First-principles data

lithium uranium nitride (LiUN2) [I41/amd] was studied in mBEEF, where its net magnetization equals 0.25 μ_B/atom.
Within DFT (PBEsol), the (100) face of cerium nickel phosphide (CeNi2P2) [I4/mmm] (7.8 Å film) is found to have a net magnetization of 0.08 μ_B/atom.